Calculated properties

PET-OMat-S (machine-learned potential) gives MnFePt2 in I-4m2 an atomic volume of 14.4 Å³ per atom.